Computed values

Compound & Space group & Case & Functional & Remark & Result \\
\hline
monoclinic MnCl$_2$ & C2/m & O substitutional on Cl, site fraction 1/24 & LDA & - & net spin magnetization integrated over the cell 1 Bohr magnetons; largest single-site spin moment (m$_{max}$) 4.762 Bohr magnetons \\
scheelite-type PbWO4 & I41/a & P substituting for O, 1 in 16 & r2SCAN+rVV10 & - & net spin magnetization integrated over the cell 1 Bohr magnetons; largest single-site spin moment (m$_{max}$) 0.304 Bohr magnetons \\
trigonal ordered ZnSe$_{0.75}$Te$_{0.25}$ & P3m1 & Cl substitutional on Se (site 1 of 3), Cl doping level: 16.7% & r2SCAN+D3(BJ) & doubtful & net spin magnetization integrated over the cell 0.225 Bohr magnetons; largest single-site spin moment (m$_{max}$) 0.076 Bohr magnetons \\
trigonal MgSnP$_2$ & P3m1 & O substitutional on P (next to 1 Mg and 3 Sn), site fraction 1/18 & vdW-DF-cx & doubtful & net spin magnetization integrated over the cell 0.452 Bohr magnetons; largest single-site spin moment (m$_{max}$) 0.047 Bohr magnetons \\
wurtzite AlN & P6$_3$mc & neutral N vacancy, supercell of 36 atoms & GGA-PBEsol & - & net spin magnetization integrated over the cell 0.998 Bohr magnetons; largest single-site spin moment (m$_{max}$) 0.040 Bohr magnetons \\
monoclinic ordered Hf$_{0.5}$Zr$_{0.5}$O$_2$ & P2$_1$/m & F substitutional on O (site 3 of 4), F doping level: 12.5% & r²SCAN & - & net spin magnetization integrated over the cell 1 Bohr magnetons; largest single-site spin moment (m$_{max}$) 0.352 Bohr magnetons \\
trigonal ordered In$_{0.25}$Ga$_{0.75}$Se$_{0.75}$S$_{0.25}$ & P3m1 & Sb substitutional on Se (site 3 of 3), site fraction 1/12 & PBE+D3 & doubtful: the moment doesn't fit the electron count, so bands are partly filled on this k-mesh & net spin magnetization integrated over the cell 0.508 Bohr magnetons; largest single-site spin moment (m$_{max}$) 0.144 Bohr magnetons \\
HfSiO4 & I41/amd & Nb substituting for Hf, 12.5% Nb & GGA-PBE & - & net spin magnetization integrated over the cell 1 Bohr magnetons \\